1. Al2Se5 (I4/m), -0.5% biaxial strain in the (001) plane: HISS theoretical electronic band gap 2.6 eV
2. AuO2Pd (No. 194): HSE density of states N(E) averaged over approximately EF ± 0.2 eV 0.454 states/eV per atom